formula & space group & system & method & result \\
\hline
TlBi7V8O32 & P2 & - & HSE06 hybrid DFT & calculated band gap with SOC 2.37 eV \\
Na$_{2}$PaBr$_{6}$ & Pnnm, no. 58 & (110) facet, slab: large & the study of adsorption in HSE06 (starting from r2SCAN+rVV10's structures) & HSE06 adsorption energy of CO -0.19 eV \\